Computed values

When spinel mercury chromium sulfide is calculated with BLYP, the formation energy is -0.6 eV atom⁻¹. When Ba₃Er₂P₄S₁₆ (space group #60) is calculated with revPBE, the formation energy is -1.1 eV atom⁻¹. When LiCrGe₂O₆ (space group #14) is calculated with vdW-DF2, the formation energy is -2.0 eV atom⁻¹. When full-Heusler Pd₂HfIn is calculated with DFT (r2SCAN), the formation energy is -0.7 eV atom⁻¹.